formula  case  method  bond distance of the new Ti-As bond in the product state [Å]  bond distance of the new Cl-Ga bond in the product state [Å]
clean GaAs(110)  reaction TiCl4 → TiCl3* + Cl* (dissociative adsorption), 1.35 nm² surface cell  r2SCAN+rVV10  2.46  2.19